DFT results

Cu2Sb-type MnAlGe, neutral Al vacancy, Al-rich
functional: r2SCAN
formation enthalpy: 1.41 eV

(001) CaNi₂P₂ surface (space group I4/mmm, No. 139), outermost layer Ca, subsurface P and, on the other side, outermost layer P, subsurface 2 Ni
functional: r2SCAN
average surface energy: 1.27 J/m2
average tensile surface stress (τ_11 + τ_22)/2: 0.9 N/m